First-principles data

When the (11-20) surface of Sc2HfWOs4 (R-3m) is calculated with DFT (r2SCAN), the vacuum work function is 4.5 eV.
We ran r2SCAN+rVV10 on a V_Te[0] center in Ba₂SrAgAsTe₂ (P6₃/mmc) (at the Te-rich extreme) and found that its energy of formation is 4.4 eV.
We ran hybrid DFT (HSE06) on NaCaBiMoO₆ (P2₁) and found that its calculated electronic band gap is 3.0 eV.
We ran DFT (r2SCAN) on PbBiInSn₆Te₉ (P3) and found that its formation energy from the elements is -0.3 eV atom⁻¹.
When Ag₈Ta₇PoF₄₈ (Cmmm) is calculated with DFT (r2SCAN), the V/N is 15 Å3/atom.
We ran DFT (r2SCAN) on Pt₆Al₃Ge₂Si (P2₁) and found that its net magnetic moment μ is 0.0 μB per atom.
When the (1-31) surface of Hf2ON2 (P1) is calculated with r2SCAN+rVV10, the surface energy per unit area is 1.7 J m-2.
When a Te_I center in Al₁₆P₈I₁₃Br₁₁ (P1) is calculated with r2SCAN, against HSE06's band edges, the donor CTL below the CB minimum is 3.09 eV, the distance of the deepest charge transition level from the closer band edge is 1.29 eV, the acceptor level above the VBM is 1.29 eV, the classical carrier capture barrier ΔE_b is 1.50 eV and the acceptor-related emission peak energy is 1.61 eV.
We ran r2SCAN+rVV10 on NaNdSe₂ (R3̄m) and found that its compression modulus is 41 GPa.
When Rh₂ZnTe (Fm3̄m) is calculated with r2SCAN+rVV10, the formation energy from the elements is -0.1 eV atom⁻¹.
We ran DFT (r2SCAN) on Mg₁₃RuRh₆Cu₂₁In (R3) and found that its formation energy from the elements is -0.2 eV atom⁻¹.
When a V_O[0] center in Tl₂ZrTeO₆ (R3) is calculated with DFT (r2SCAN), the M_tot(with vacancy) − M_tot(pristine) is 0.00 μB.